- orthorhombic sodium tantalum oxide (001) (No. 62), 10.9 Å thick layer: DFT-HSE06 electron affinity 3.02 eV
- Sb2Se3 (Pnma), sheet, 1 layer: HSE06+D3(BJ) electron affinity 4.21 eV; vs expt.: Sb2Se3 (Pnma): electron affinity 4.15 eV
- rhombohedral Al3InAsSb3 (11-20) (No. 160), 13.0 Å thick layer: rev-vdW-DF2 electron affinity 4.43 eV
- Janus SnSSe, 2D slab, 2L: DFT (LDA) (remark: doubtful) electron affinity 5.41 eV
- α-quartz GeO2 (P3121), (0001) surface, 7.7 Å film: DFT-r2SCAN electron affinity 5.61 eV
- rhombohedral Al2PAs (11-20) (No. 160), 17.7 Å thick layer: PBEsol+D3(BJ) electron affinity 4.50 eV
- rock-salt lead(II) selenide (110) (No. 225), 8.6 Å thick layer: DFT-PBEsol electron affinity 3.65 eV; vs expt.: PbSe (Fm-3m): electron affinity 4.2 eV
- monoclinic HfO2 (P21/c), (001) surface, 10.5 Å film: DFT-PBEsol (remark: doubtful: a label or description may not fit the structure that was computed) electron affinity 2.96 eV; vs expt.: HfO2 (phase not stated): electron affinity 2.5 eV
- cubic BYNO (110) (No. 225), 8.9 Å thick layer: DFT-r2SCAN electron affinity 2.76 eV
- orthorhombic titanium orthosilicate (100) (No. 65), 9.4 Å thick layer: DFT-PBE electron affinity 6.70 eV
- W2Mo2S5Se3 (Cm), sheet, 2 layers: DFT (LDA) (remark: doubtful) electron affinity 4.09 eV
- 1T-platinum diselenide (No. 164), 2D slab, 2L: DFT-PBE electron affinity 4.57 eV
- monoclinic WMoSe3Te (No. 12), 2D slab, 2L: HSE06@PBE electron affinity 3.26 eV
- chalcopyrite copper gallium selenide (110) (No. 122), 4.0 Å thick layer: DFT (LDA) electron affinity 4.01 eV; vs expt.: CuGaSe2 (I-42d): electron affinity 4 eV
- GeBiSbTe4, 2D slab: DFT-PBE (remark: doubtful) electron affinity 4.66 eV
- LiGaSe2 (I-42d), (110) surface, 10.4 Å film: vdW-DF2 electron affinity 3.75 eV